According to the study of adsorption in HSE06+D4 (starting from r2SCAN's structures), the (100) surface of La2TiO5 (space group P21/c) (slab: large) has an OH adsorption energy (HSE06+D4) of 1.43 eV.